First-principles data

The reaction Ru(tmm)(CO)3 → C7H5O3Ru* + H* (by C-H scission; Ru(tmm)(CO)3 = tricarbonyl(trimethylenemethane)ruthenium) at a full inhibitor layer of aniline (bound by aniline → C6H6N* + ½ H2; 2.7 per nm²), less one molecule per cell, on bare W(110) (1.48 nm² cell, gas at 10 Pa) was studied in transition-state theory on optB88-vdW//r²SCAN+rVV10 (remark: not checked against measurements; with estimated vibrations), where its Arrhenius parameter E_a for the rate constant from the adsorbed state at 250 °C equals 0.51 eV, its log10(k/s⁻¹) from the adsorbed state at 250 °C equals 8.2, its base-10 logarithm of the reverse rate coefficient in s⁻¹ at 250 °C equals 5.8 and its log10 γ (γ = reaction probability per collision) at 250 °C equals 0.0. Within transition-state theory on rev-vdW-DF2//r²SCAN+rVV10, the reaction Mo(CO)2(NO)* + H2 → Mo(CO)(NO)(H2)* + CO on TiN(111), with a full layer of O in the places of the next N, and H on one O in three, carrying the product of O-H* + Mo(MeCp)(CO)2(NO) → O-Mo(CO)2(NO)* + MeCpH (0.93 nm² cell, gas at 10 Pa) (remark: not checked against measurements; a higher saddle may lie on the way) is found to have an Arrhenius parameter E_a for the rate constant from the adsorbed state at 250 °C of 1.60 eV, a log10(k/s⁻¹) from the adsorbed state at 250 °C of -4.8, a base-10 logarithm of the reverse rate coefficient in s⁻¹ at 250 °C of 6.6 and a log10 γ (γ = reaction probability per collision) at 250 °C of -17.5.